{"compound": "reaction IrO2Cl(g) → IrO2(g) + Cl(g)", "method": "PBE0-D3(BJ)//ωB97X-D3(BJ)", "remark": "not checked against measurements", "bond dissociation energy at 0 K [eV]": 3.49}
{"compound": "CH3CH(CH3)CH3* → CH3C(CH3)CH3* + H* on the Si-terminated tetragonal WSi2(112) surface", "method": "RPBE//rev-vdW-DF2", "remark": "the reactant is unbound in this method, so this means little", "activation barrier from the adsorbed reactant [eV]": 1.64}
{"compound": "hydroxyl-covered monoclinic HfO2(-111) with OH densities of 2.3 nm⁻² (terminal) and 2.3 nm⁻² (bridging)", "system": "surface Hf atom (bonded to 6 O and H; 1.6 Å below the adsorbate-free surface's top heavy atom) beside reacted SiH3Cl (split into SiH3 (on Hf and O) and Cl (on Hf)), adsorption density 0.76 nm⁻²", "method": "r2SCAN+rVV10", "remark": "other products may be lower", "shortest bond length Hf-O [Å]": 1.99, "longest bond length Hf-O [Å]": 2.34, "bond length Hf-H [Å]": 2.10}
{"compound": "CH2CH2CHC adsorbed on the Ir(211) surface", "method": "rev-vdW-DF2", "shortest bond from adsorbate C to surface Ir [Å]": 2.04, "longest C-C bond length within the adsorbate [Å]": 1.53, "longest C-H bond length within the adsorbate [Å]": 1.11}
{"compound": "bare Mo(110)", "system": "C atom (in C6H5S; bonded to H and 2 C, and to Mo of the surface; C-C 1.43 to 1.46 Å, C-surface Mo 2.23 Å; one of 2 alike) of reacted PhSH (split into C6H5S (on Mo) and H (on Mo)), coverage 0.89 per nm²", "method": "r2SCAN ΔSCF on r2SCAN+rVV10 geometries", "remark": "its lab check passed, but had no case like this; other products may be lower", "core-level C 1s binding energy (from the Fermi level, calibrated to one measured line) [eV]": 284.02}
{"compound": "H2/ScSi(010) (Sc/Si-terminated, axis convention c < a < b)", "method": "detailed balance with unit sticking on r2SCAN+rVV10//rev-vdW-DF2", "remark": "the same calculation in rev-vdW-DF2 missed its lab check on binding energies", "log10 of the desorption rate constant in s⁻¹ (200 °C)": 11.7, "log10 of the desorption rate constant in s⁻¹ (300 °C)": 11.9, "log10 of the desorption rate constant in s⁻¹ (400 °C)": 12.1}
{"compound": "gas-phase dissociative electron attachment e⁻ + Ge(O)Me2 → Ge(O)Me⁻ + CH3", "method": "CCSD(T)//ωB97X-D3(BJ)", "remark": "not checked against measurements", "thermochemical threshold energy at 0 K [eV]": 0.78}
{"compound": "aqueous conversion of [Ta(SO4)2(OH)(H2O)3] (dodecahedral, singlet, ligand bound by 4 sulfuryl O) to [Ta(HSO4)(SO4)(OH)2(H2O)2] (pentagonal bipyramidal, singlet, ligand bound by 3 sulfuryl O, protonated at sulfuryl O)", "system": "balanced by liquid water; ligand, in any protonation state: sulfate", "method": "LC-ωPBE-D3(BJ)/SMD//B3LYP-D4 with no outer waters", "remark": "not checked against measurements", "standard Gibbs energy change at 25 °C [kJ/mol]": 5.8}